Simulation summary

At the r²SCAN level, RbGd2F7 (Cmmm) shows an incompressibility of 54 GPa.